Formula	Symmetry	Functional	Result	observed
SnSb4As3	R3m	r2SCAN	ρ 6.10 g/cm3; E_coh 2.74 eV atom⁻¹; density of states at the Fermi level 0.231 per eV per atom	-
Mg3Ti4N7	C2/m, monoclinic	r2SCAN	ρ 4.45 g/cm3; E_coh 5.72 eV atom⁻¹; density of states at the Fermi level 0.162 per eV per atom	-
Cs2Rb8Cr11Te16	Cm, monoclinic	r2SCAN	ρ 4.38 g/cm3; ΔE vs. competing phases 34 meV/atom; E_coh 2.95 eV atom⁻¹	-
Ni8Pd	I4/mmm	r2SCAN	ρ 9.61 g/cm3; ΔE vs. competing phases 23 meV/atom; E_coh 4.57 eV atom⁻¹; density of states at the Fermi level 1.18 per eV per atom	-
nitratine (NaNO3)	R-3c	r2SCAN	ρ 2.33 g/cm3; ΔE vs. competing phases -252 meV/atom; E_coh 3.86 eV atom⁻¹	density 2.29 g/cm³ (soda niter, from specific gravity), cohesive energy 1795.4 kJ/mol (enthalpy of atomisation at 298 K)
Cs4Hg3ZnIn2Al2Te12	C2, monoclinic	r2SCAN	ρ 5.25 g/cm3; ΔE vs. competing phases 2 meV/atom; E_coh 2.62 eV atom⁻¹	-
LuBr3	R-3c, rhombohedral	r2SCAN	ρ 5.40 g/cm3; ΔE vs. competing phases 58 meV/atom; E_coh 4.10 eV atom⁻¹	LuBr3 (R-3): density 5.17 g/cm³ (given as specific gravity)
TiCo6Ga5	Cmmm	r2SCAN	ρ 8.74 g/cm3; ΔE vs. competing phases 5 meV/atom; E_coh 4.23 eV atom⁻¹; density of states at the Fermi level 0.28 per eV per atom	-
RbKMgCl4	Pnma	r2SCAN	ρ 1.92 g/cm3; ΔE vs. competing phases 36 meV/atom; E_coh 3.42 eV atom⁻¹	-
SrMo4O8	P-1, triclinic	r2SCAN	ρ 5.48 g/cm3; ΔE vs. competing phases 53 meV/atom; E_coh 5.86 eV atom⁻¹	-
RhIrSe3	P21/c, monoclinic	r2SCAN+rVV10	ρ 9.72 g/cm3; ΔE vs. competing phases 17 meV/atom; E_coh 4.74 eV atom⁻¹	-
MoReB	Fmmm, orthorhombic	r2SCAN	ρ 13.77 g/cm3; ΔE vs. competing phases 53 meV/atom; E_coh 6.76 eV atom⁻¹; density of states at the Fermi level 0.56 per eV per atom	-
SmPd4Au5	P4/m, tetragonal	r2SCAN	ρ 14.91 g/cm3; ΔE vs. competing phases 38 meV/atom; density of states at the Fermi level 0.30 per eV per atom	-
YCu2O4	I41/a, tetragonal	r2SCAN+U	ρ 6.10 g/cm3; ΔE vs. competing phases -42 meV/atom	-
CaLa2C6	P21/c, monoclinic	r2SCAN	ρ 4.44 g/cm3; ΔE vs. competing phases -26 meV/atom; E_coh 6.50 eV atom⁻¹	-
Ca2Rh3In	P63/mmc, hexagonal	r2SCAN	ρ 7.29 g/cm3; ΔE vs. competing phases 22 meV/atom; E_coh 4.33 eV atom⁻¹; density of states at the Fermi level 0.57 per eV per atom	-